Calculated properties

Formula, Symmetry, Case, Method, Remark, Net spin moment of the cell [μB], Largest spin moment on one atom [μB]
niobium vanadium oxide (NbVO₅), Cm, "substitutional Sn impurity at the Nb site, on 1 of 4 sublattice sites", r²SCAN+rVV10, doubtful, 0.336, 0.061
Mg6CdZnO8, P4/mmm, "neutral Mg vacancy (site 3 of 3), 32-atom cell", GGA-PBE, "doubtful: the moment doesn't fit the electron count, so bands are partly filled on this k-mesh", 1.688, 0.146
titanium trichloride, -, "substitutional Pb impurity at the Ti site in a sheet, on 1 of 8 sublattice sites", GGA-PBE, -, 6, 0.767
α-NaFeO2-type sodium indate, -, "neutral missing Na atom, biaxially strained by +2.4% in the (0001) plane (ordered-cell indices), supercell of 28 atoms", PBE+D4, -, 1, 0.143
ordered Mg₀.₂₅Zn₀.₇₅O, Pmm2, "neutral missing Zn atom (site 2 of 2), calculated in a cell of 32 atoms", GGA-PBE, -, 2, 0.252
AlGaNP, R3m, "Si substituting for P, 1 in 7", GGA-PBE, doubtful, 0.240, 0.064
Bi2FeAlO6, R3, "Sn substituting for Bi (site 2 of 2), 1 in 6", revTPSS, -, 14, 3.940
3C-SiC, F-43m, "Ga substituting for Si, 1 in 16", r²SCAN, doubtful, 0.003, 0.000
Cd3Se2Te, P63mc, "Sb substituting for Cd (next to 4 Se), 1 in 18", GGA-PBEsol, doubtful, 0.333, 0.059
manganese zinc selenide (MnZn₅Se₆), Pmm2, "substitutional P impurity at the Se site (site 4 of 4), on 1 of 12 sublattice sites", GGA-PBE, -, 9, 3.907
Ba2ZnWO6, Fm-3m, "neutral W-on-Zn antisite, 40-atom cell", LAK, -, 2, 1.683
ordered In₀.₅Ga₀.₅AlO₃, Cm, "neutral missing Al atom (6-fold site), calculated in a cell of 30 atoms", GGA-PBEsol, -, 2.999, 0.543
Pb2ZrTiO6, Pmm2, "Cl substituting for O (next to 2 Ti), 1 in 24", DFT-LDA, doubtful, 0.002, 0.001
vacancy-ordered double perovskite rubidium hexachlorostannate, -, "neutral missing Rb atom, calculated in a cell of 36 atoms", GGA-PBEsol, -, 0.991, 0.034
Sc3AlN4, C2/m, "neutral Al vacancy, 32-atom cell", GGA-PBE, "doubtful: the moment doesn't fit the electron count, so bands are partly filled on this k-mesh", 0.580, 0.077
KCrP₂S₇, C2, "substitutional As impurity at the S site (site 4 of 4), x_As = 14.3%", r²SCAN, -, 2, 2.673
Zn₅HgSe₂Te₄, P3m1, "substitutional Sb impurity at the Te site (site 3 of 4), x_Sb = 25%", GGA-PBE, doubtful, 0.121, 0.051
rhombohedral bismuth ferrite, -, "substitutional Pb impurity at the Bi site, on 1 of 6 sublattice sites", GGA-PBE, -, 1.001, 3.585
Na5Cl4Br, R-3m, "neutral H interstitial, 30-atom cell", DFT-LDA, -, 1, 0.589
scandium indium nitride (Sc₅InN₆), P3̄m1, "neutral missing Sc atom (site 3 of 3), calculated in a cell of 48 atoms", BLYP, "doubtful: the moment doesn't fit the electron count, so bands are partly filled on this k-mesh", 0.875, 0.110
SiGe5N8, Pm, "neutral N vacancy (site 3 of 8), 28-atom cell", GGA-PBE, doubtful, 0.387, 0.023
cadmium mercury zinc sulfide (CdHgZnS₃), P3m1, "substitutional Ag impurity at the Cd site (site 2 of 2), x_Ag = 25%", r²SCAN, doubtful, 0.206, 0.042
hafnium tin platinum selenide (HfSnPtSe₆), P3m1, "neutral missing Hf atom, calculated in a cell of 36 atoms", GGA-PBE, doubtful, 0.222, 0.079
Al6P2AsSb3, Pmm2, "neutral P vacancy (site 2 of 2), 48-atom cell", optB88-vdW, doubtful, 0.333, 0.090